Simulation summary

(001)-oriented ZnCaP surface (space group C2/m), 6.3 Å thick film by HSE06 -> calculated min. direct gap 1.910 eV
ScIn2Al3N6 (space group Cm), Cd substituting for Al (site 2 of 3), 1 in 9 by r²SCAN -> ΔE_sub 5.7 eV
(110)-oriented CuSc3Mg2 surface (space group P4/mmm), 6.9 Å thick film by HSE06 -> calculated bandgap energy 0.0 eV
SrCu3Si2 (space group P63/mmc), (10-10) surface, 10.4 Å film by r²SCAN+D3(BJ) -> D(E) averaged from about 0.2 eV below to about 0.2 eV above EF 0.330 states/eV per atom
SrTaIr2Al (space group I-4m2), Si substituting for Al, 1 in 5 by HSE06 (remark: doubtful: it includes the strain energy of another functional's geometry) -> ΔE_sub 0.2 eV
IrCdRbCl6 (space group P312) by HSE06 -> average volume per atom 30 Å3/atom
Ag2BrCl3 (space group Pm), sheet, 1 layer by r²SCAN+D3(BJ) -> formation energy per atom -0.4 eV per atom
CoZr6Se2 (space group P31m), Se_i⁰, 27-atom host supercell by GGA-PBEsol -> D(E) averaged from about 0.4 eV below to about 0.4 eV above EF 0.729 states/eV per atom
(010)-oriented Al5Cu2AgCo2 surface (space group Cm), 8.0 Å thick film by r²SCAN -> γ_surf 1.6 J/m²
Ga2Ti6N (space group P4/mmm), V_N⁰, 36-atom supercell, elemental reference states by rev-vdW-DF2 (remark: doubtful: it includes the strain energy of another functional's geometry) -> formation energy E_f 4.2 eV
(010)-oriented monoclinic nickel tungsten oxide surface, 11.2 Å thick film by r²SCAN+rVV10 (remark: not the ground state) -> ionization potential 8.0 eV
SnIrRuTi (space group I-4m2), Ir_Ru⁰, 32-atom host supercell by GGA-PBEsol -> D(E) averaged from about 0.4 eV below to about 0.4 eV above EF 0.376 states/eV per atom
Hg5CdMg4Te10 (space group C2) by HSE06 -> density 5.957 g cm⁻³, average distance from each atom to its closest neighbor 2.815 Å, unit-cell edge length a 6.542 Å, cell length b 32.43 Å, c-axis length 6.541 Å, conventional unit-cell parameter β 90.00 degrees
Ru4Y2BCP2 (space group C2/m) by GGA-PBEsol -> D(E) averaged from about 0.4 eV below to about 0.4 eV above EF 0.438 states/eV per atom, Hill-averaged shear modulus GH 81.38 GPa, Hill-averaged Young's modulus 215.6 GPa, highest Gamma-point phonon wavenumber of the calculated cell 906.1 cm-1, enthalpy of mixing ΔH_mix from the Cmcm end members YRu2CP and YRu2BP -1.303 meV per atom, isotropic Poisson ratio (VRH) 0.324
NiRu2 (space group Cmcm), Au_Ni, sublattice concentration 1/12 by HSEsol -> D(E) averaged from about 0.4 eV below to about 0.4 eV above EF 0.826 states/eV per atom
NiRu2Nb (space group P4/mmm), vanadium replacing Nb, sublattice concentration 1/8 by r²SCAN -> D(E) averaged from about 0.4 eV below to about 0.4 eV above EF 0.776 states/eV per atom
beta-lithium orthophosphate (space group Pmn2_1), N_O (site 3 of 3), sublattice concentration 1/16 by GGA-PBEsol -> total spin magnetic moment of the cell 0.999 Bohr magnetons, largest local magnetic moment (spin contribution) 0.518 Bohr magnetons
Al2La2SiGeO10 (space group C2) by OFR2 -> average volume per atom 12 Å3/atom
(001)-oriented GaPdSc surface (space group Pnma), 11.2 Å thick film by r²SCAN+SOC -> γ_surf 1.9 J/m²
ordered Sn0.125Ge0.25Si0.625 (space group I-42m), Sb_Si (next to 4 Si), sublattice concentration 1/25 by GGA-PBEsol -> ΔE_sub 1.1 eV
Zr3HfC2N2 (space group C2/m) by HISS -> D(E) averaged from about 0.4 eV below to about 0.4 eV above EF 0.219 states/eV per atom
Pd3Se8 (space group R-3), Ni_Pd, sublattice concentration 1/9 by r²SCAN -> ΔE_sub 0.2 eV
(110)-oriented MgCa2Sr2 surface (space group I4/mmm), 14.7 Å thick film by optB88-vdW -> work function φ 2.7 eV
Ru6Ta7B8 (space group P6/m) by HISS -> D(E) averaged from about 0.4 eV below to about 0.4 eV above EF 0.260 states/eV per atom